[r2SCAN+rVV10] (2×1) Si(100) with H on every dimer atom, one each, after 0.8 nm⁻² of the H is displaced by F, removal of one surface atom as SiF(g), simulation cell with a 1.18 nm² cross-section parallel to the surface (remark: not checked against measurements; an upper bound): lowest removal energy found among the sites, with any ligands supplied by the surface = 6.26 eV